DFT results

| Compound | Case | Theory | Remark | Result |
|---|---|---|---|---|
| gas-phase dissociation GaMe → Ga + CH3 | - | CCSD(T)//ωB97X-D3(BJ) | not checked against measurements | 0 K bond dissociation energy 2.66 eV |
| Ge dangling bond with three Ge back-bonds in the near-interface region of Ge(001) covered by Al2O3 | 0.7 Å into the Ge from interface 1, the upper (001) face of Ge against Al2O3, total charge 0, reaction: among the atoms of Ge• + HF, a step that breaks Ge-Ge and O-H and forms Ge-H and Ge-O | LC-ωPBE | one path at one site in one model; not checked against measurements | ΔE = E_final − E_initial 1.65 eV |